Simulation summary

crystal & symmetry & case & functional & remark & result \\
\hline
clean Si(001)-2×1 & - & band of the bend of OH bonded to Si (mixed with the Si-O stretch of OH bonded to Si; one mode per cell) at the reacting site after the step H2O(g) → OH* + H* (at the two atoms of one dimer (bare Si and bare Si)), 2.4 nm² cell & GGA-PBEsol & the product may have lower forms & harmonic vibrational wavenumber ν̃ 777 cm⁻¹ \\
fluorinated monoclinic HfO2(-111), with 18.3 F per nm² & - & band of the Hf-F stretch of F bonded to two Hf (mixed with the antisymmetric Hf-F stretch of F bonded to three Hf; the higher in wavenumber of 2 such; 9 modes per cell), lateral cell size 1.3 nm² & r2SCAN+rVV10 & such values missed their lab check in r2SCAN+rVV10 & harmonic vibrational frequency (intensity-weighted average) 547 cm⁻¹ \\
a-SiO2 (4.1 OH/nm²) & - & band of the rock of CH3 bonded to N (mixed with the antisymmetric N-C stretch of CH3 bonded to N; the 2nd highest in wavenumber of 4 such; 2 modes per cell) at the reacting site before the step O-H* + O-SiMe2(NMe2)* → (O)2SiMe2* + HNMe2 (earlier: SiMe2(NMe2)2 binds at O-H and loses NMe2 as HNMe2), lateral cell size 1.5 nm² & rev-vdW-DF2 & such values missed their lab check in r2SCAN+rVV10; one small patch, and a learned potential made the glass & harmonic vibrational frequency (intensity-weighted average) 1142 cm⁻¹ \\
HfZrO4 & Pc, No. 7 & C–Sc complex (C_O–Sc_Hf), polar orthorhombic phase, Hf and Zr in alternate (001) planes, charge +2, at a 3-fold site of O, C1 symmetry, local vibrational mode: the highest of 2, mainly a stretch of O-C & HSE06 at r2SCAN's lattice & its lab check passed, but had no case like this & ω_harm 1180 cm⁻¹ \\
cubic GaP & - & O–vacancy complex (O_P–V_Ga), charge -2, C3v symmetry, local vibrational mode: the highest of 2, 2-fold degenerate & HSE06 at r2SCAN's lattice & the cell may be too small & harmonic vibrational frequency (64-site supercell, single k-point) 442 cm⁻¹ \\
amorphous InGaZnO4 with 6.9 OH per nm² & - & band of the antisymmetric deformation of CH3 bonded to C (2 modes per cell) at the reacting site before the step O-H* + O-ZnEt* → (O)2Zn* + C2H6 (earlier: ZnEt2 binds at O-H and loses Et as C2H6), 1.2 nm² cell & GGA-PBEsol & such values missed their lab check in r2SCAN+rVV10; one small patch, and a learned potential made the glass & harmonic vibrational frequency (intensity-weighted average) 1424 cm⁻¹ \\
bare Mo(110) surface & - & band of the symmetric C-H stretch of CH3 bonded to Si (one mode per cell) at the reacting site before the step F* + SiMe3* → SiMe3F (earlier: SiMe3F dissociates at its bond to F), lateral cell size 1.1 nm² & rev-vdW-DF2 & such values missed their lab check in r2SCAN+rVV10 & harmonic vibrational wavenumber ν̃ 2913 cm⁻¹ \\
Ru(0001), with a quarter layer of O in hcp hollows (2×2) & - & band of the C-H stretch of CH bonded to two C and Pt (the higher in wavenumber of 2 such; 3 modes per cell) at the reacting site after the step Pt(MeCp)Me3 → Pt(MeCp)Me2* + Me*, 1.0 nm² cell & r2SCAN+rVV10 & such values missed their lab check in r2SCAN+rVV10; the product may have lower forms & harmonic vibrational frequency (intensity-weighted average) 3222 cm⁻¹; Morse-corrected vibrational frequency 3097 cm⁻¹; vibrational wavenumber in the harmonic approximation with hydrogen exchanged for deuterium 2387 cm⁻¹ \\
bare β-Si3N4(0001) & - & band of the rock of CH3 bonded to two Si (mixed with the umbrella of CH3 bonded to two Si; one mode per cell) at the reacting site after the step SiMe3(NMe2) → SiMe3* + NMe2*, 1.5 nm² cell & r2SCAN+rVV10 & such values missed their lab check in r2SCAN+rVV10; the product may have lower forms & harmonic vibrational wavenumber ν̃ 1142 cm⁻¹; vibrational wavenumber in the harmonic approximation with hydrogen exchanged for deuterium 841 cm⁻¹ \\
hydroxylated α-Al2O3(0001), with 15.3 bridging OH per nm² & - & band of the antisymmetric Hf-O stretch of O bonded to two Al and Hf (mixed with the bend of OH bonded to two Al; skeletal bend at Al bonded to six O; the lower in wavenumber of 2 such; one mode per cell) at the reacting site after the step O-H* + (O)2HfCl2* → (O)3HfCl* + HCl (earlier: HfCl4 binds at O-H and loses Cl as HCl, then the grafted group loses Cl as HCl to another O-H), 1.4 nm² cell & GGA-PBEsol & such values missed their lab check in r2SCAN+rVV10; the product may have lower forms; less sure, as it couples to atoms that were held & harmonic vibrational wavenumber ν̃ 746 cm⁻¹ \\
hydrogen-covered (100) face of Si0.5Ge0.5 (2×1 phase, one H bound to each dimer atom) & - & band of the Si-H stretch of SiH bonded to three Ge (one mode per cell) at the reacting site before the step Si-H* + Hf(NEtMe)4 → Si-Hf(NEtMe)3* + HNEtMe, lateral cell size 1.2 nm² & rev-vdW-DF2 & one random arrangement of the alloy & harmonic vibrational wavenumber ν̃ 2081 cm⁻¹ \\
bare GaN(10-10) & - & band of the antisymmetric deformation of CH3 bonded to Si (6 modes per cell) at the reacting site after the step SiMe3(NMe2) → SiMe3* + NMe2*, 1.0 nm² cell & GGA-PBEsol & the product may have lower forms & harmonic vibrational frequency (intensity-weighted average) 1390 cm⁻¹ \\